Calculated properties

RaBaBi (I4/mmm)
functional: linear response in r2SCAN
λep (r2SCAN): 0.31

BaPb2O3 (R-3m)
functional: HSE06 hybrid DFT
computed minimum direct energy gap: 2.28 eV
computed band-gap energy (incl. SOC): 1.66 eV

SrCo2PtO6 (Cmmm)
functional: r2SCAN meta-GGA
atomic volume: 11 Å3/atom

Ba2NH (R-3m)
functional: r2SCAN+rVV10
lowest zone-center optical phonon frequency: 31 cm-1
maximum zone-center phonon frequency with LO-TO splitting: 841 cm-1